DFT results

PBEsol run on Zr2PtNi2 (P4/mbm), (100) surface, 3.4 Å film finished: work function = 4.13 eV
HISS run on (112̄0)-oriented rhombohedral Sc₂InSe surface (No. 166), 5.4 Å film finished: work function = 3.26 eV
BEEF-vdW run on MgIn2Ga2 (P4/mbm), (100) surface, 7.2 Å film finished: work function = 4.14 eV
r2SCAN run on (010)-oriented orthorhombic V₃Cu surface (No. 65), 7.8 Å film finished: work function = 4.51 eV
PBEsol run on (110)-oriented orthorhombic NbPtSi surface (No. 62), 8.2 Å film finished: work function = 4.42 eV
r2SCAN run on (100)-oriented tetragonal Co₃PdNi₃ surface (No. 107), 6.3 Å film finished: work function = 4.54 eV
PBEsol run on (001)-oriented triclinic Cu₃Nb₂O₈ surface (No. 2), 11.5 Å film (remark: not the ground state) finished: work function = 6.95 eV
r2SCAN+SOC run on (112̄0)-oriented trigonal AuInSb surface (No. 156), 12.2 Å film finished: work function = 4.51 eV
r2SCAN run on Na2TcI6 (R-3), sheet, 2 layers finished: work function = 6.09 eV
HSE06 run on (100)-oriented orthorhombic La₂Cu₂Ga surface (No. 71), 8.6 Å film finished: work function = 3.04 eV
PBEsol run on (101)-oriented tetragonal Hf₅N₄ surface (No. 87), 11.5 Å film finished: work function = 3.35 eV
r2SCAN run on (101̄0)-oriented hexagonal FeIrGa surface (No. 189), 16.4 Å film finished: work function = 4.87 eV
HSE06 run on Ta4InSe4S4 (F-43m), (001) surface, 15.6 Å film finished: work function = 4.91 eV
r2SCAN+D3(BJ) run on MgRh2Si (Fm-3m), (110) surface, 8.4 Å film finished: work function = 4.38 eV
vdW-DF run on (101̄0)-oriented trigonal Ba₃FeSb₂O₆ surface (No. 164), 15.0 Å film (remark: not the ground state) finished: work function = 2.69 eV
optPBE-vdW run on Ta₄N₅, (100)-oriented film, about 14 Å thick finished: work function = 3.38 eV
mBEEF run on LaZnAs₂, (100)-oriented film, about 8 Å thick (on the ordered crystal's own axes), with Mg for the outermost Zn finished: work function = 3.88 eV
PBEsol run on LaYNi4Sn2 (P-6m2), (11-20) surface, 8.7 Å film finished: work function = 3.85 eV
HSE06 run on (101̄1)-oriented μ-phase Ta₆Ni₇ surface, 8.2 Å film finished: work function = 4.30 eV
r2SCAN run on Co₂PtNi₂, (101̄1)-oriented film, about 9 Å thick (on the ordered crystal's own axes) finished: work function = 4.74 eV
r2SCAN run on (110)-oriented cubic ZrAuZn₂ surface (No. 225), 9.0 Å film finished: work function = 4.28 eV
r2SCAN run on (010)-oriented orthorhombic ordered Ta₀.₆Nb₀.₄C surface (No. 71), 6.7 Å film finished: work function = 3.46 eV
HSE12s run on (101̄0)-oriented hexagonal PdNi₅ surface (No. 189), 3.8 Å film (remark: doubtful) finished: work function = 4.19 eV
HISS run on Zr₃Te, (110)-oriented film, about 10 Å thick finished: work function = 3.77 eV